Computed values

Zr₂Rh (#12) by r²SCAN → cell volume per atom 19.8 Å^3/atom